First-principles data

compound	space group	theory	result
Al3CoMg	#62	r2SCAN	unscreened plasma energy of free electrons 3.96 eV; least unscreened plasma energy over polarisations 3.44 eV; lowest plasmon 15.88 eV; plasmonic quality −ε1/ε2 at 633 nm 0.06; sunlight absorbed by an opaque piece 36 %; daylight through a 10 nm film 19 %
AgF2	#64	r²SCAN+rVV10	bulk over shear modulus 2.72; longitudinal sound speed 3.98 km/s; transverse sound speed 1.98 km/s; mean sound speed 2.22 km/s; Debye temperature 277 K; minimum lattice thermal conductivity 0.78 W/(m K)
double perovskite TaInBa2O6	-	r2SCAN	energy above hull 0.0 meV/atom; cohesive energy 6.13 eV/atom; density 7.73 g/cm³; formation energy with spin-orbit coupling -2.978 eV/atom
CoNiRa2S4	#99	r2SCAN	quadrupole coupling size (Co) 47.6 MHz; highest NQR line (Co) 9.32 MHz
NiPS	#31	r2SCAN	colour CIELAB (L*) 70; colour CIELAB (a*) -2; colour CIELAB (b*) -7; colour CIELAB (C*) 7
RbTlV2Cl8	R-3	r²SCAN+U+rVV10	net magnetic moment 0.33 μB per atom
Ni4MnZr	#216	r2SCAN	mean Bader basin volume (Zr) 13.0 Å³; mean Bader basin volume (Mn) 12.5 Å³; mean Bader basin volume (Ni) 12.8 Å³
Sr5Sb4	Cmce	r²SCAN+rVV10	elastic constant (C44) 17.0 GPa; elastic constant (C55) 26.1 GPa; elastic constant (C66) 10.5 GPa